Computed values

c-In2O3, Ir_In, charge +1, spin 1/2, on the In site with 6 O at a mean 2.18 Å, about Ci symmetry, nucleus: Ir with 6 O at 2.00 to 2.06 Å, part of the defect and with the most spin
functional: DD-PBE0 on HSE06 geometries
atomic spin population (Voronoi partitioning): 0.735 electrons

amorphous In-Ga oxide (In:Ga = 1:1), Ga atom (bonded to 4 O; 3.99 Å from the defect) at interstitial H (charge -1; as H on metal; nearest metals In at 1.8 Å, In at 2.0 Å, Ga at 3.1 Å, Ga at 3.5 Å and Ga at 3.7 Å)
functional: LAK on r2SCAN geometries
remark: such values missed their lab check; a learned potential made the glass; usually not the lowest form at this charge; the sign means little, as η is near 1
⁷¹Ga quadrupole coupling C_Q (eQV_zz/h): 10.5 MHz

dimethylamine (DMA) on clean Ni(100), adsorbed without dissociation, 1.04/nm²
functional: r2SCAN+rVV10
net charge of the adsorbed species by Bader partitioning: 0.08 e
work function change upon adsorption: -1.11 eV
magnitude of the net Hirshfeld spin moment on the adsorbate: 0.05 μ_B

polar o-phase (Pca21) Hf0.5Zr0.5O2 (111) layer between two grounded Pt (111) contacts, 6 cation planes thick, ordered alloy, fcc Pt strained to fit the film, abrupt single-domain model, polarization counted from cubic fluorite, with 1/2 H added for each outermost cation at its top interface, polarized away from the top interface, at the interface that the polarization points toward
functional: r2SCAN+rVV10
remark: not checked against measurements
d_int (last cation plane of the film to first plane of the electrode): 2.73 Å
electrode rumpling (first atomic layer): 0.35 Å
net Bader charge on the half of the electrode adjacent to the interface: -1.74 e/nm²
mean Bader charge on the outermost oxygen atoms of the film: -1.23 e
max. height of film O above the film's terminating cation layer: 0.81 Å

zinc-blende InP in F-43m, Be on In's site next to a vacancy of P, charge +2, C3v symmetry
functional: HSE06 at r2SCAN's lattice
remark: the defect has a further local mode, which wasn't calculated; further local modes may be missing
average Be–P bond length (3 bonds of the defect Be, 64-site supercell, single k-point): 2.169 Å

substrate-free SnO2 film (tetragonal rutile, P42/mnm) with (100) orientation and 6 layers of cations, (2×1) surface cell of 30 Å², 3 HF adsorbed per side
functional: LDA on r2SCAN+rVV10 geometries
remark: not checked against measurements
specific surface energy (mean of both faces, relative to the crystal and free HF at 0 K): -1.1 J m⁻²
energy above the bulk rutile polymorph (P42/mnm) plus free HF at 0 K: -343.6 meV per cation
integral adsorption energy per HF, starting from the uncovered film (negative for exothermic uptake): -1.659 eV

4H-SiC, Sc_Si-O_i pair, 4H polytype, charge 0, spin 1/2, on the quasi-cubic site of Si, about Cs symmetry, nucleus: Si with 4 C at 1.84 to 1.93 Å, 4.8 Å from the atom with the most spin
functional: HSE06 hybrid DFT
atomic spin population (Voronoi partitioning): 0.007 electrons
PAW-sphere s spin population of the atom: 0.001 electrons
PAW-sphere p spin population of the atom: 0.004 electrons
atomic d spin population ρ_d (PAW sphere): 0.002 electrons

NbBr5 + SiHCl3 → Nb(SiCl3)Br4 + HBr (silylation, gas phase)
functional: transition-state theory with Eckart tunneling on PW6B95-D3(BJ)//ωB97X-D3(BJ)
remark: not checked against measurements
log10 of the high-pressure-limit rate constant (cm³ molecule⁻¹ s⁻¹) at 100 °C: -30.6
log10 of the high-pressure-limit rate constant (cm³ molecule⁻¹ s⁻¹) at 200 °C: -27.5
log10 of the high-pressure-limit rate constant (cm³ molecule⁻¹ s⁻¹) at 300 °C: -25.4
log10 of the high-pressure-limit rate constant (cm³ molecule⁻¹ s⁻¹) at 400 °C: -24.0

vapor-phase ligand metathesis of HfCl4 with GeH4 giving HfHCl3 and GeH3Cl
functional: transition-state theory with Eckart tunneling on PBE0-D3(BJ)//ωB97X-D3(BJ)
remark: not checked against measurements
log10 of the high-pressure-limit rate constant (cm³ molecule⁻¹ s⁻¹) at 100 °C: -32.4
log10 of the high-pressure-limit rate constant (cm³ molecule⁻¹ s⁻¹) at 200 °C: -28.3
log10 of the high-pressure-limit rate constant (cm³ molecule⁻¹ s⁻¹) at 300 °C: -25.6
log10 of the high-pressure-limit rate constant (cm³ molecule⁻¹ s⁻¹) at 400 °C: -23.6

amorphous Ga-Zn oxide (Ga:Zn = 2:1), O atom (bonded to 2 Ga and 1 Zn; 3.87 Å from the defect) at interstitial H (charge -1; as a hydroxyl; nearest metals Ga at 2.5 Å, Ga at 2.7 Å, Ga at 3.1 Å, Ga at 3.3 Å and Ga at 3.3 Å)
functional: r2SCAN meta-GGA
remark: such values missed their lab check; a learned potential made the glass; metals trap two of the electrons; includes a lasting rearrangement of the glass
nuclear quadrupole coupling constant C_Q of ¹⁷O: 6.21 MHz
asymmetry parameter of the nuclear quadrupole interaction: 0.14

a-InGaZnO4 (6.9 OH/nm²), reaction O-H* + Sn(OMe)4 → O-Sn(OMe)3* + MeOH (first ligand exchange), cell area 1.16 nm²
functional: rev-vdW-DF2//r2SCAN+rVV10
remark: r2SCAN+rVV10 missed its lab check on barriers; one patch of a glass that a learned potential made
transition-state energy above the adsorbed reactants: 0.45 eV
relative energy of the TS (separated reactants = 0): -2.14 eV
E(TS) − E(adsorbed products): 0.24 eV
effective activation barrier E_eff (maximum height of any state above any preceding state, desorption included): 1.05 eV

α-cristobalite SiO2(101) with a single-silanol surface concentration of 4.9 × 10¹⁴ cm⁻², reaction O-AlCl2* + N2H4 → O-AlCl(NHNH2)* + HCl (co-reactant's ligand exchange; following O-H* + AlCl3 → O-AlCl2* + HCl; the grafted Al is bonded to one O and one OH of the surface), cell area 1.63 nm²
functional: r2SCAN+rVV10
remark: includes a rearrangement of the surface
zero-point energy correction to the adsorption energy before reaction: 0.09 eV

Si on Ga's site with added H near the interface of Al2O3 on GaN(0001), 3.5 Å into the GaN from interface 1, the Ga face, (0001), of GaN against Al2O3
functional: HSE06 hybrid DFT
remark: one site in one model; the passivant doesn't stay bonded at the defect; its depth differs with its charge; not checked against measurements
hydrogen binding energy relative to the interstitial 5.1 Å inside GaN, with the Fermi level at the valence band maximum of GaN (positive if bound): 0.19 eV
binding energy (bound if positive) versus interstitial H at a depth of 5.1 Å in GaN, Fermi energy at mid-gap of GaN: 0.19 eV

pristine (111) face of Cu2O, ordered monolayer of the carboxylic acid C12H25NO2 (R-COOH → RCOO* + H*, R = 11-aminoundecyl, H* on a surface anion), areal density 4.84 nm⁻², 3-molecule supercell
functional: r2SCAN+rVV10 on rev-vdW-DF2 geometries
remark: not checked against measurements; a non-stoichiometric surface may be more stable; not every molecule is bonded to the surface; protons moved, so the layer isn't quite the equation's product; includes a rearrangement of the surface
energy of reaction per attached molecule starting from the unfunctionalised substrate and the gas (negative if downhill): -2.35 eV

(10-10) face of beta-Si3N4 carrying 4.5 NH2 and 4.5 NH groups per square nanometer, etch step (*N)Si(OH)3 + H2O(g) → *NH + Si(OH)4(g) (H2O breaking the last Si-N back bond; once the site has reacted with 2 H2O; the site also has a dative bond to *NH2), cell area 1.32 nm²
functional: transition-state theory on HSE06-D3(BJ)//r2SCAN+rVV10 with a ωB97M-V cluster correction
remark: r2SCAN+rVV10 missed its lab check on barriers; a barrierless path may exist; a higher saddle may lie on the way; a lower path may exist
log10 of the forward rate per vacant site (s⁻¹) from the gas at a reactant partial pressure of 1 Torr and 250 °C: -3.4
log10 of the forward rate per vacant site (s⁻¹) from the gas at a reactant partial pressure of 1 Torr and 600 °C: -1.1
log10 of the rate constant in s⁻¹ for reaction from the adsorbed state at 25 °C: -7.7
log10 of the rate constant in s⁻¹ for reaction from the adsorbed state at 250 °C: 0.9
log10 of the rate constant in s⁻¹ for reaction from the adsorbed state at 600 °C: 5.4

reaction Ir(C2H4)(Cp)* → Ir(C2H4)* + (Cp)* on Ir(111)
functional: harmonic transition-state theory on optB88-vdW//rev-vdW-DF2
remark: the same calculation in rev-vdW-DF2 missed its lab check on barriers
log10 of the reverse rate constant in s⁻¹ at 300 °C, per site at unit coverages: 6.3

one extra W atom in amorphous SiC:H containing 42% H, defect charge +2, E_F at mid-gap, mean over cells (lowest-energy site in each)
functional: HSE06 on r2SCAN geometries
remark: not checked against measurements; the glass is a bond-switching model
E_sol (ref. free W atom): -1.81 eV

W(C2H4)Br(a) → WBr(a) + C2H4(a) on the tungsten (110) surface
functional: rev-vdW-DF2
remark: this method missed its lab check
transition-state energy relative to the adsorbed reactant: 1.53 eV

CH3NCCH2 adsorbed on Al/Cu-terminated η2-CuAl(001) (axes b < c < a)
functional: optB88-vdW//rev-vdW-DF2
remark: the same calculation in rev-vdW-DF2 missed its lab check
chemisorption or physisorption energy (negative if bound): -2.91 eV
formation energy (gas-phase references: CH4, NH3, H2): 2.12 eV

intermediate of the gas-phase ligand exchange Ni(acac)2 + Al(CH3)3 → Ni(acac)(CH3) + Al(acac)(CH3)2, triplet, with both the old and the new bonds; acac: acetylacetonate
functional: PW6B95-D3(BJ)//ωB97X-D3(BJ)
remark: not checked against measurements; a ground state's spin is unsure
ΔH(298 K) relative to separated reactants: -114.4 kJ mol⁻¹

Si0.5Ge0.5(100)-(2×1), with one H on each dimer atom, reaction Si-H* + Si2Cl6 → Si-Si(SiCl3)Cl2* + HCl (ligand exchange on a hydrogen-ended surface; SiCl3 = trichlorosilyl), 1.22 nm² cell
functional: HSE06-D3(BJ)//r2SCAN+rVV10
remark: not checked against measurements; one random arrangement of the alloy
transition-state energy relative to the adsorbed state: 1.83 eV
saddle-point energy relative to the separated reactants: 1.10 eV
reverse activation barrier measured from the adsorbed final state: 1.15 eV
ΔE‡_overall, largest rise from any state to a subsequent one, desorption step included: 1.83 eV

polar orthorhombic (Pca21) ZrO2 with Ge on 6.25% of the cation sites and Sn on 6.25% of the cation sites, stress-free, one quasi-random Zr28Ge2Sn2O64 cell
functional: DFT-LDA
remark: not checked against measurements
a-axis lattice parameter: 5.237 Å
b-axis lattice constant: 4.994 Å
c-axis length: 5.025 Å

otherwise bare Ge(111) (2×2) adatom surface, reaction F* + H* → HF(g) (recombinative desorption) at an adatom and the nearest rest atom (Ge-F and Ge-H), 1.66 nm² supercell
functional: rev-vdW-DF2//r2SCAN+rVV10
remark: not checked against measurements
energy change of reaction, final state = separated products: 0.87 eV
E_rxn, adsorbed final state, no desorption: 0.61 eV
product desorption energy: 0.26 eV

gaseous WHEt5⁺, doublet, rearranged, cation of: pentaethylhydridotungsten
functional: ωB97X-D3(BJ)
minimum internuclear distance r_min(W–C): 2.034 Å

the gas-phase reaction TiCp(OMe)3 → Ti(OMe)3 + Cp
functional: ωB97M-V//PBE0-D3(BJ)
remark: not checked against measurements; unsure, as CCSD(T) disagrees
reaction Gibbs free energy at 700 K and 1 bar: 126 kJ mol⁻¹

a bilayer of HfSSe (Se-Hf-S from the bottom) on SnS2 midway between AbC AcB and AbC BaC stacking, sites lettered from the bottom, anions in capitals, strained to a common lattice
functional: HSE06-D3(BJ) on r2SCAN+rVV10 geometries
remark: not checked against measurements
potential step (top vacuum minus bottom vacuum): 38.7 mV

B1 MgO, Au_Mg, charge +1, spin 1, about Oh symmetry, nucleus: Au with 6 O at 2.17 Å, part of the defect and with the most spin
functional: DD-PBE0 on HSE06 geometries
atomic spin population (Voronoi partitioning): 0.941 electrons

HfZrO4 in #7, C_O-Sc_Hf pair, polar orthorhombic polymorph, (001) planes occupied alternately by hafnium and zirconium, net charge +2, electron spin 1/2, at the oxygen position averaging 2.11 Å from 1 Hf and 2 Zr, symmetry close to C1
functional: DD-PBE0 on HSE06 geometries
total carbon spin population: 0.53 electrons
total hafnium spin population: 0.00 electrons
total oxygen spin population: 0.27 electrons
total scandium spin population: 0.08 electrons
total zirconium spin population: 0.12 electrons

amorphous In-Zn oxide (In:Zn = 1:5), O atom (neighbours Zn at 1.97 Å (which has 4 O), In at 2.06 Å (4 O), In at 2.10 Å (5 O); 2.43 Å from the defect) at an O vacancy holding one H (charge +1; as H on metal; the missing O was bonded to 2 In and 2 Zn; nearest metals Zn at 1.9 Å, In at 2.2 Å, In at 2.4 Å, Zn at 2.7 Å and Zn at 3.6 Å)
functional: r2SCAN ΔSCF
remark: not checked against measurements; a learned potential made the glass; without the cell's charged background, about 0.2 eV higher per unit of positive charge
O 1s binding energy relative to the average for oxygen in the defect-free film: 0.21 eV

Si(100)-(2×1)-H with singly H-terminated dimer atoms, reaction Si-H* + SbCl3 → Si-SbCl2* + HCl (ligand exchange on a hydrogen-ended surface), 1.18 nm² supercell
functional: transition-state theory on ωB97M-V//r2SCAN+rVV10 with a CCSD(T) cluster correction
remark: not checked against measurements; a lower path may exist
log10 of the rate in s⁻¹ per unoccupied site for gas-phase reactant at 1 Torr crossing the barrier at 100 °C: -21.6
log10 of the rate in s⁻¹ per unoccupied site for gas-phase reactant at 1 Torr crossing the barrier at 200 °C: -16.7
log10 of the rate in s⁻¹ per unoccupied site for gas-phase reactant at 1 Torr crossing the barrier at 300 °C: -13.4
log10 of the rate in s⁻¹ per unoccupied site for gas-phase reactant at 1 Torr crossing the barrier at 400 °C: -11.1
log10 of the rate constant in s⁻¹ from the adsorbed state at 100 °C: -15.9
log10 of the rate constant in s⁻¹ from the adsorbed state at 200 °C: -9.8

HCOOH* → CHOH* + O* step on an Ru(0001) slab with 3.1 Me-amd per nm² already adsorbed, 1.59 nm² cell, Me-amd: N,N'-dimethylacetamidinate
functional: optB88-vdW//rev-vdW-DF2
remark: the same calculation in rev-vdW-DF2 missed its lab check on clean surfaces' barriers; an adsorbed state may be short-lived
E_a,rev (from separately adsorbed products): 1.38 eV

bare, unpassivated (10-10) GaN, intact adsorbed XeF2, surface coverage 1.01 nm⁻²
functional: r2SCAN on r2SCAN+rVV10 geometries
remark: at best metastable, as a reacted form is lower
E_vac(with adsorbate) − E_vac(without adsorbate): -0.20 eV